According to r²SCAN+rVV10, the reaction O-H* + B(OEt)3 → O-B(OEt)2* + EtOH (first ligand exchange) on α-cristobalite SiO2(101) with 4.9 single Si-OH groups per nm² (in-plane supercell area 1.63 nm²) has a length of the new B-O bond in the product of 1.36 Å.